ωB97M(2)//PBE0-D3(BJ) predicts that the gas-phase reaction [IrCl(CO)2]2 → 2 IrCl(CO)2 (remark: not checked against measurements) has a dissociation enthalpy ΔH at 298 K of 262.2 kJ mol⁻¹.